First-principles data

With r²SCAN, we obtain for magnesium on the gallium sublattice at the Ga core of an undissociated 60° perfect dislocation in AsGa (space group #216) (Burgers vector 1/2⟨110⟩, line along ⟨110⟩, glide plane (111), core structure: glide set, with a 5/7 ring and a single period, one defect per 16.0 Å of line) a distance between magnesium and its closest atom in the bulk, charge -1 of 2.54 angstrom and a Löwdin charge of Mg in the bulk, charge state -1 of 1.43 e. With r²SCAN, we obtain for Mg on Ga's site at the perfect basal screw dislocation in GaN (space group P63mc) (Burgers vector 1/3⟨11-20⟩, line along ⟨11-20⟩, core structure: shuffle set, in the middle of a six-membered ring, one defect per 12.7 Å of line) a nearest-neighbor distance of Mg at the dislocation core, charge state -1 of 2.08 angstrom, a Löwdin atomic charge of Mg at the dislocation core (defect charge state -1) of 1.65 e, a distance r from the core center, most stable site, charge state -1 of 1.3 angstrom and a ΔV/V (Voronoi) of its most favorable site in the clean core (q = -1) of 2.1 %. With r²SCAN, we obtain for 90° Shockley partial dislocation with an Mg interstitial in Si (space group #227) (Burgers vector 1/6⟨112⟩, line along ⟨110⟩, glide plane (111), core structure: glide set, with the double-period reconstruction, one defect per 15.4 Å of line) a nearest-neighbor distance of Mg at the dislocation core, charge state +1 of 2.66 angstrom, a Löwdin atomic charge of Mg at the dislocation core (defect charge state +1) of 1.43 e, a Hirshfeld magnetic moment of Mg at the dislocation core in charge state +1 of 0.13 μB, a distance r from the core center, most stable site, charge state +1 of 1.8 angstrom and a ΔV/V (Voronoi) of its most favorable site in the clean core (q = +1) of 3.4 %.